First-principles data

Calculations on Al-site W at the coincidence interface of NiAl(110) on O-terminated α-quartz SiO2(0001) (A = 1.74 nm² per solute, coincidence lattice of 15:8 surface meshes, azimuthal rotation 30°, SiO2 strained by 2.9% and 0.8%) with RPBE (remark: not checked against measurements; an idealized interface, with no sites tried inside the SiO2; the partner has distorted) yield an energy change on moving the solute from a substitutional site in bulk NiAl to the most stable segregation site of -0.68 eV.
With rev-vdW-DF2, we obtain for Ru substituting for Al at the coincidence interface of NiAl(110) with two sheets of graphene (one solute atom per 1.04 nm², matched at 9:20 surface cells, rotated by 30°, graphene strained by 0.8% and -1.2%) (remark: not checked against measurements; an idealized interface, with no sites tried inside the graphene) an energy change on moving the solute from a substitutional site in bulk NiAl to the most stable segregation site of 0.00 eV.
Calculations on substitutional Cu at the Ni site of the Σ5 (210)[001] symmetric tilt grain boundary in CsCl-type NiAl (solute coverage of one atom per 0.73 nm²) with DFT (r2SCAN) (remark: not checked against measurements) yield an energy change on moving the solute from a substitutional site in bulk NiAl to the most stable segregation site of -0.31 eV.